First-principles data

According to PBEsol on HSE06 geometries, the V_{Al}–Y_{Al} center in wurtzite AlN (P6₃mc) (charge 0, spin 3/2, about Cs symmetry, nucleus: Al with 4 N at 1.87 to 1.89 Å, 1.89 Å from the atom with the most spin, mean of 2 alike) (remark: the isotropic part lacks core polarization) has a ²⁷Al isotropic hyperfine coupling constant of -6.92 MHz and an axial part b of the aluminum-27 hyperfine interaction (A∥ = A_iso + 2b) of 0.39 MHz.